Calculated properties

formula, case, theory, result
second intermediate in the aqueous cleavage of the Si-N bond of Si(OH)3-NHCH3 (a cluster model of SiCN) by water, "3 further explicit waters, in pure water, associative path; at this point: adduct", ωB97M-V/SMD//B3LYP-D4, Si-N WBO (bond to leaving group) 0.40; intrinsic atomic orbital partial charge on the central silicon atom 1.85 e; IAO charge on the leaving N -0.61 e
TS2 for H3PO4-assisted Si–N hydrolysis of Si(NH2)F2-NH2 (Si3N4 cluster model) in water, "3 further explicit waters, etchant at 1 mol/L, associative path; at this point: H transfer", ωB97M-V/SMD//B3LYP-D4, Si-N WBO (bond to leaving group) 0.44; intrinsic atomic orbital partial charge on the central silicon atom 1.95 e; IAO charge on the leaving N -0.78 e
the second transition state in the aqueous cleavage of the Si-N bond of Si(NH2)2(OH)-NHSiH3 (a cluster model of silicon nitride) by OH⁻, "no further explicit waters, etchant at 1 mol/L, associative path; at this point: Si-N breaks and H transfer", ωB97M-V/SMD//B3LYP-D4, Si-N WBO (bond to leaving group) 0.19; intrinsic atomic orbital partial charge on the central silicon atom 1.80 e; IAO charge on the leaving N -1.24 e
fourth intermediate in the aqueous cleavage of the Si-N bond of Si(NH2)2F-NHSiH3 (a cluster model of silicon nitride) by H3PO4 with H3O⁺, "3 further explicit waters, etchant at 1 mol/L, its parts already together, associative path; at this point: adduct", ωB97M-V/SMD//B3LYP-D4, Si-N WBO (bond to leaving group) 0.49; intrinsic atomic orbital partial charge on the central silicon atom 1.81 e; IAO charge on the leaving N -0.93 e
the second transition state in the aqueous cleavage of the Si-N bond of Si(NHSiH3)3-NH2 (a cluster model of silicon nitride) by HF2⁻, "3 further explicit waters, etchant at 1 mol/L, associative path; at this point: Si-N breaks", ωB97M-V/SMD//B3LYP-D4, Si-N WBO (bond to leaving group) 0.13; intrinsic atomic orbital partial charge on the central silicon atom 1.81 e; IAO charge on the leaving N -0.83 e
second reaction intermediate for cleavage of the Si–N bond in Si(NHSiH3)2(OH)-NHSiH3 (silicon nitride cluster model) by OH⁻ in aqueous solution, "3 further explicit waters, etchant at 1 mol/L, associative path; at this point: adduct", ωB97M-V/SMD//B3LYP-D4, Si-N WBO (bond to leaving group) 0.34; intrinsic atomic orbital partial charge on the central silicon atom 1.75 e; IAO charge on the leaving N -0.96 e
third transition state in the aqueous cleavage of the Si-N bond of Si(NH2)3-NHSiH3 (a cluster model of silicon nitride) by water (helped by acetic acid), "3 further explicit waters, etchant at 1 mol/L, associative path; at this point: H transfer", ωB97M-V/SMD//B3LYP-D4, Si-N WBO (bond to leaving group) 0.60; intrinsic atomic orbital partial charge on the central silicon atom 1.72 e; IAO charge on the leaving N -1.10 e
second reaction intermediate for Si–N bond cleavage by HF in the silicon nitride cluster model Si(NH2)2(OH)-N(SiH3)2 in aqueous solution, "3 further explicit waters, etchant at 1 mol/L, associative path; at this point: adduct", ωB97M-V/SMD//B3LYP-D4, Si-N WBO (bond to leaving group) 0.69; intrinsic atomic orbital partial charge on the central silicon atom 1.84 e; IAO charge on the leaving N -1.35 e; Si-F WBO (newly formed bond) 0.58
sixth transition state in the aqueous cleavage of the Si-N bond of Si(NH2)2F-NHSiH3 (a cluster model of silicon nitride) by H2O2 (keeping its O-O bond), "3 further explicit waters, etchant at 1 mol/L, associative path; at this point: H transfer", ωB97M-V/SMD//B3LYP-D4, Si-N WBO (bond to leaving group) 0.52; intrinsic atomic orbital partial charge on the central silicon atom 1.78 e; IAO charge on the leaving N -1.03 e
the third transition state in the aqueous cleavage of the Si-N bond of Si(SiH3)(NH2)2-NHSiH3 (a cluster model of silicon-rich nitride) by HF, "3 further explicit waters, etchant at 1 mol/L, associative path; at this point: Si-O forms", ωB97M-V/SMD//B3LYP-D4, Si-N WBO (bond to leaving group) 0.74; intrinsic atomic orbital partial charge on the central silicon atom 1.42 e; IAO charge on the leaving N -1.19 e; WBI of the forming Si–O bond 0.12
the fourth intermediate in the aqueous cleavage of the Si-N bond of Si(NH2)2-NH in the ring Si(NH2)2NH(SiH2NH)2 (a cluster model of silicon nitride) by HF with H3O⁺, "3 further explicit waters, etchant at 1 mol/L, its parts already together, associative path; at this point: adduct", ωB97M-V/SMD//B3LYP-D4, Si-N WBO (bond to leaving group) 0.46; intrinsic atomic orbital partial charge on the central silicon atom 1.77 e; IAO charge on the leaving N -0.94 e
second intermediate in the aqueous cleavage of the Si-N bond of Si(NH2)2F-NHSiH3 (a cluster model of silicon nitride) by water, "3 further explicit waters, in pure water, associative path; at this point: adduct", ωB97M-V/SMD//B3LYP-D4, Si-N WBO (bond to leaving group) 0.76; intrinsic atomic orbital partial charge on the central silicon atom 1.81 e; IAO charge on the leaving N -1.19 e; Si-O WBO (newly formed bond) 0.67
first intermediate on the Si–N cleavage pathway for HF2⁻ attack on the SiN_x model cluster Si(NH2)(OH)2-N(SiH3)2 in water, "3 further explicit waters, etchant at 1 mol/L, associative path; at this point: adduct", ωB97M-V/SMD//B3LYP-D4, Si-N WBO (bond to leaving group) 0.70; intrinsic atomic orbital partial charge on the central silicon atom 1.84 e; IAO charge on the leaving N -1.34 e; Si-F WBO (newly formed bond) 0.49
intermediate in the aqueous cleavage of the Si-N bond of SiH3-NHSiH3 (a cluster model of hydrogen-rich nitride or polysilazane) by HF with H3O⁺, "3 further explicit waters, etchant at 1 mol/L, its parts already together, associative path; at this point: adduct", ωB97M-V/SMD//B3LYP-D4, Si-N WBO (bond to leaving group) 0.36; intrinsic atomic orbital partial charge on the central silicon atom 1.02 e; IAO charge on the leaving N -0.94 e; Si-F WBO (newly formed bond) 0.45
third transition state in the aqueous cleavage of the Si-N bond of Si(SiH3)(NH2)2-NHSiH3 (a cluster model of silicon-rich nitride) by acid hydrolysis with H3O⁺, "3 further explicit waters, etchant at 1 mol/L, associative path; at this point: H transfer", ωB97M-V/SMD//B3LYP-D4, Si-N WBO (bond to leaving group) 0.65; intrinsic atomic orbital partial charge on the central silicon atom 1.36 e; IAO charge on the leaving N -1.06 e
first intermediate on the Si–N cleavage pathway for NH2O⁻ attack on the SiN_x model cluster SiF3-N(SiH3)2 in water, "3 further explicit waters, etchant at 1 mol/L, associative path; at this point: adduct", ωB97M-V/SMD//B3LYP-D4, Si-N WBO (bond to leaving group) 0.76; intrinsic atomic orbital partial charge on the central silicon atom 1.94 e; IAO charge on the leaving N -1.33 e